{"compound": "a-InGaZnO4 model prepared by cooling at 270 K/ps", "system": "In atom (bonded to 6 O; 2.69 Å from the defect) at interstitial H (charge -1; as a hydroxyl; nearest metals Zn at 2.5 Å, In at 2.7 Å, Ga at 2.9 Å, In at 3.0 Å and In at 3.0 Å)", "method": "LAK on r2SCAN geometries", "remark": "such values missed their lab check, which had only other elements; a learned potential made the glass; it may ionize in a larger cell; metals trap two of the electrons, and in HSE06 such forms are almost never as stable as charge +1", "C_Q(¹¹⁵In) [MHz]": 97}